When Na3AsS4 [P-421c] is calculated with PBE+D3(BJ), the atomic volume is 20.8 Å^3/atom. When Mn2PtNi5 intermetallic [P4/mmm, No. 123] (under uniaxial strain of -3% in the [100] direction) is calculated with GGA-PBEsol, the atomic volume is 11.4 Å^3/atom. When L10 NiCu (under uniaxial strain of -1% in the [110] direction) is calculated with MEAM (force field), the atomic volume is 11.3 Å^3/atom. We ran GFN1-xTB (tight binding) on Ga3AlP3As [Cm] and found that its atomic volume is 22.4 Å^3/atom. When Nb2CAl MAX phase is calculated with SevenNet-0 (machine-learned potential), the atomic volume is 14.8 Å^3/atom. When Ag2CuIn intermetallic [P3m1, No. 156] is calculated with rev-vdW-DF2, the atomic volume is 17.9 Å^3/atom. We ran GGA-PBEsol on ordered Cs0.5K0.5SnI3 [P4/mmm, No. 123] and found that its atomic volume is 46.5 Å^3/atom. We ran GGA-PBEsol on alpha-NaAlO2 [R-3m] (-1% uniaxial strain along [1-100]) and found that its atomic volume is 9.4 Å^3/atom.